Simulation summary

orthorhombic lanthanum platinum silver germanide La3Pt2Ag2Ge4 (space group Immm, orthorhombic)
functional: DFT-r2SCAN
unscreened Drude plasma frequency ħω_p: 3.66 eV
lowest of the three principal unscreened plasma energies: 3.01 eV
lowest plasmon energy ħω_pl: 13.68 eV
solar absorptance αs (opaque): 49 %
VLT (10 nm film): 36 %
width of the photon-energy range with hyperbolic dispersion: 0.00 eV

orthorhombic zirconium tin boride Zr3SnB (space group Cmcm, orthorhombic)
functional: DFT-r2SCAN
number of electrons in occupied 4d states per Zr atom: 3.0
centroid of the occupied Zr 4d PDOS (EF = 0): -1.68 eV
number of electrons in occupied 5s states per Sn atom: 1.4
centroid of the occupied Sn 5s PDOS (EF = 0): -7.73 eV
number of electrons in occupied 5p states per Sn atom: 3.0
centroid of the occupied Sn 5p PDOS (EF = 0): -2.48 eV

rhombohedral vanadium ruthenium carbide V2RuC (space group R-3m, rhombohedral), 99Ru nuclear gamma resonance (NGR) spectrum
functional: DFT-r2SCAN
Ru isomer shift relative to Ru metal: 0.02 mm/s
Ru quadrupole coupling constant: -0.28 mm/s
electric field gradient Vzz at Ru: -3.62 ×10²¹ V/m²
Ru quadrupolar asymmetry parameter ηQ: 0.00

trigonal K-Hg compound K2Hg7 (space group P-3m1, trigonal)
functional: DFT-r2SCAN
dip position in the reflection spectrum: 670 nm
reflectance at the dip: 38 %

tetragonal Pt-Zn-Ga compound Pt12Zn3Ga (space group P4/mmm, tetragonal)
functional: DFT-r2SCAN
ratio of absorption cross-section to particle volume for a small sphere suspended in water at wavelengths of 400 to 700 nm: 12 μm²/μm³
ratio of absorption cross-section to particle volume for a small sphere suspended in water at wavelengths of 700 to 1350 nm: 4.5 μm²/μm³

perovskite dysprosium cobaltite
functional: r²SCAN+U
VB1–VB2 splitting: 0.00 eV

triclinic V6O5F19 (space group P1, triclinic)
functional: r²SCAN+U+rVV10
net magnetic moment μ: 0.0 μB per atom

monoclinic Sn3AsTeS (space group P2_1/m, monoclinic)
functional: r²SCAN+rVV10
ε2^inter(3 eV): 15
ε2^inter(5 eV): 7.0